r2SCAN+rVV10 on rescaled rev-vdW-DF2 geometries gives Sn in place of one Co atom 2.1 Å below the Al/Co-terminated CoAl(110) surface (remark: the same calculation in rev-vdW-DF2 missed its lab check on pure metals; the slab may have a lower magnetic state; metastable, as a structure with a displaced host atom lies over 1 eV lower) a substitution energy (Sn taken from solid α-Sn, Co returned to ferromagnetic solid Co) of 2.88 eV and a ΔE_seg (this site minus the equivalent site at 4.1 Å depth) of -1.35 eV.
r2SCAN+rVV10 on rescaled rev-vdW-DF2 geometries predicts that Ag in place of one Si atom 4.9 Å below the Ni/Si-terminated NiSi(111) surface (axes b < a < c) (remark: the same calculation in rev-vdW-DF2 missed its lab check on pure metals) has a substitution energy E_sub (Ag on the Si site, elemental solid reference states) of 2.01 eV.
BEEF-vdW on rescaled rev-vdW-DF2 geometries gives Ta in place of one Nb atom 2.2 Å below the Nb(110) surface (remark: the same calculation in rev-vdW-DF2 missed its lab check on pure metals) a substitution energy E_sub (Ta on the Nb site, elemental solid reference states) of -0.04 eV and a ΔE_seg (this site minus the equivalent site at 4.6 Å depth) of -0.02 eV.
BEEF-vdW on rescaled rev-vdW-DF2 geometries gives a single Mo_Ru defect on a site 3.9 Å under the stepped (10-15) surface of Ru (remark: the same calculation in rev-vdW-DF2 missed its lab check on pure metals) a substitution energy E_sub (Mo on the Ru site, elemental solid reference states) of -0.35 eV.
BEEF-vdW on rescaled rev-vdW-DF2 geometries predicts that Pt in place of one Si atom 4.5 Å below the Si-terminated hexagonal MoSi2(10-11) surface (remark: the same calculation in rev-vdW-DF2 missed its lab check on pure metals) has a substitution energy E_sub (Pt on the Si site, elemental solid reference states) of 1.42 eV.
BEEF-vdW on rescaled rev-vdW-DF2 geometries gives In_Rh in RhAl(110) (Al/Rh-terminated, site depth 4.3 Å) (remark: the same calculation in rev-vdW-DF2 missed its lab check on pure metals) an E_subst for In replacing Rh, with μ(In) = E(InH3, gas) − (3/2)E(H2, gas) and μ(Rh) = E(solid Rh) per atom of 2.02 eV.
RPBE on rescaled rev-vdW-DF2 geometries predicts that Ta in place of one Ni atom 0.7 Å below the Si-terminated NiSi2(111) surface (remark: the same calculation in rev-vdW-DF2 missed its lab check on pure metals) has a substitution energy of Ta for Ni relative to solid Ta and ferromagnetic bulk Ni of 1.72 eV.
r2SCAN+rVV10 on rescaled rev-vdW-DF2 geometries predicts that a substitutional I atom in the topmost atomic layer of the stepped Rh(211) surface (iodine relaxes away from the ideal site) (remark: the same calculation in rev-vdW-DF2 missed its lab check on pure metals; the slab may have a lower magnetic state) has an I_Rh defect formation energy with chemical potentials fixed by gas-phase HI minus ½ H2 for I and the elemental solid for Rh of -2.29 eV and a ΔE_seg (this site minus the equivalent site at 4.5 Å depth) of -4.90 eV.